Computed values

Formula  System  Theory  Remark  Activation barrier (from the adsorbed state) [eV]  Transition-state energy (relative to the separated reactants) [eV]  Reverse barrier (from the adsorbed products) [eV]
α-cristobalite SiO2(101) with 4.9 single silanols per nm²  reaction O-Mo(NtBu)2(NMe2)* + NH3 → O-Mo(NtBu)2(NH2)* + HNMe2 (co-reactant's ligand exchange; following O-H* + Mo(NtBu)2(NMe2)2 → O-Mo(NtBu)2(NMe2)* + HNMe2; the grafted Mo is bonded to one O of the surface), 1.63 nm² cell  rev-vdW-DF2//r2SCAN+rVV10  r2SCAN+rVV10 missed its lab check on barriers; a higher saddle may lie on the way; a lower path may exist  1.16  0.51  0.67